{"compound": "LaCoSi", "space_group": "P4/nmm", "system": "partner: Cu(111)", "method": "a learned potential, on a structure that it relaxed and DFT didn't", "work of adhesion to Cu(111) from a machine-learning potential (structure relaxed with the potential, not with DFT) [J m⁻²]": 1.87, "ratio of work of adhesion to work of cohesion for the interface with Cu(111) (relaxed and evaluated with a machine-learning interatomic potential, without DFT relaxation)": 0.52, "specific interfacial energy with the (111) face of copper from an ML force field (geometry optimised by the force field rather than DFT) [J m⁻²]": 0.50}